{"formula": "lithium iron(III) oxide", "sg": "C2/c", "xc": "r2SCAN+U", "ΔE_f [eV/atom]": -1.94, "measured": "LiFeO2 (cubic, Fm-3m): formation enthalpy -769 kJ/mol, or -1.993 eV/atom (298 K)"}
{"formula": "BaSrI4", "sg": "P4/mmm", "xc": "G0W0 with spin-orbit coupling", "theoretical electronic band gap [eV]": 5.13}
{"formula": "thallium indium disulfide", "sg": "Fd-3m", "case": "compare: structure", "xc": "BEEF-vdW against the same structure", "BEEF-vdW energy difference, this structure minus the lower one in its trial report [meV per atom]": 63}
{"formula": "RhScGe", "sg": "Pnma", "xc": "DFT (r2SCAN)", "bulk elastic modulus [GPa]": 147}